Compound  Symmetry  System  Theory  Remark  Result  measured
Ba2Cu3O4Cl2  No. 139  shear strain of +0.75% between the [001] and [100] directions  PET-OMAD-S (machine-learned potential)  -  ΔE vs. the undeformed cell 0.038 meV atom⁻¹; σ_shear 0.096 GPa  -
ScGeSbTe4  No. 119  -  BLYP  doubtful: it includes the strain energy of another functional's geometry  ΔE_f -0.27 eV/atom  -
Ta3VO10  No. 6  -  r²SCAN  -  shortest V nearest-neighbour distance 1.604 Å; maximum distance from V to its first-shell neighbors 1.750 Å  -
HgCdSSe  No. 156  -  MACE-MPA-0 (machine-learned potential)  -  G_Hill 13.74 GPa; Hill Young's modulus E_H 37.29 GPa; C11 60.85 GPa; C12 35.41 GPa; C13 29.98 GPa; C33 79.31 GPa  -
bcc wolfram  -  -  GGA-PBEsol  -  D(E_F) 0.422 states/eV per atom; Fermi-surface average of v_F 8.292 10⁵ m/s; G_Hill 158.3 GPa; Hill Young's modulus E_H 408.5 GPa; C11 546.9 GPa; C12 214.1 GPa  shear modulus 150 GPa (approximate), Young's modulus 411 GPa (bcc), C11 501 GPa (bcc, single crystal, 298 K), C12 200 GPa (single crystal, 298 K)
klockmannite copper monoselenide  -  -2% [0001] uniaxial strain  GGA-PBEsol  -  DOS within ~0.4 eV of E_F 0.344 states/eV per atom; ΔE vs. the undeformed cell 3.439 meV atom⁻¹; σ_uniaxial (tensile > 0) -2.731 GPa  -
HfV2Si3  No. 65  -  PET-OMAD-S (machine-learned potential)  -  V/N 14.1 Å^3/atom  -
Au2NiAg  No. 216  -  r²SCAN  -  V/N 15.8 Å^3/atom  -